| Compound | Space group | Functional | Result |
|---|---|---|---|
| Co2BeSi | P4/mmm | r²SCAN | highest magnetic moment on any atom 0.43 Bohr magnetons; saturation magnetization 0.00 T; abs((N_↑ − N_↓)/(N_↑ + N_↓)) at EF 0.0 %; energy of the lowest non-ferromagnetic order relative to the ferromagnetic state -12 meV per magnetic atom |
| monoclinic Tb6OsIr | P21/m, No. 11 | PBEsol | mass per unit volume 10.76 g cm⁻³; DOS at EF 1.02 per eV per atom |
| LiMnF4 | R3 | r²SCAN+U | highest magnetic moment on any atom 3.21 Bohr magnetons; saturation magnetization 0.00 T; energy of the lowest non-ferromagnetic order relative to the ferromagnetic state -3 meV per magnetic atom |
| cubic PbCl4 | I-43m, No. 217 | PBE | computed Eg (direct) 2.41 eV |
| trigonal AlAsO3 | P-31m, No. 162 | r²SCAN+rVV10 | mass per unit volume 3.21 g cm⁻³; formation energy with respect to competing phases 22 meV/atom; cohesion energy 5.39 eV per atom |
| tetragonal Rb2CrF5 | P4/mmm, No. 123 | r²SCAN+U | mass per unit volume 3.52 g cm⁻³; formation energy with respect to competing phases 15 meV/atom |
| orthorhombic CsBeF3 | Pnma, No. 62 | r²SCAN+rVV10 | magnetization M 0.00 μB/atom |
| cubic Rb2NiVCl6 | Fm-3m, No. 225 | PBE | formation energy from the elements -1.34 eV per atom |
| trigonal CaBe2As2 | P-3m1, No. 164 | HSE06 | computed Eg (direct) 2.15 eV |
| hexagonal YCuSi | P-62m, No. 189 | PBE | magnetization M 0.00 μB/atom |
| orthorhombic TlTaS3 | Cmc21, No. 36 | r²SCAN | mass per unit volume 6.31 g cm⁻³; cohesion energy 4.67 eV per atom |
| tetragonal KRh2As2 | I4/mmm, No. 139 | the RPA on formation and cohesion (on PBEsol's orbitals) | cohesive energy E_coh from ACFDT-RPA 4.04 eV per atom |